ZnO:Mn (P63mc, [Mn] = 2.6×10²¹ cm⁻³, 6.25% of Zn sites), periodic dopants in charge state q = 0, undoped lattice parameters from r2SCAN, w/o SOC
functional: HSE06 on r2SCAN geometries
remark: not checked against measurements
host-core-aligned shift of the conduction band minimum (CBM) with doping: 0.061 eV
Bloch spectral weight of the CB edge: 99 %
percentage contribution of manganese to the conduction band minimum (CBM): 2.2 %
E_c(minority spin) − E_c(majority spin): 0.075 eV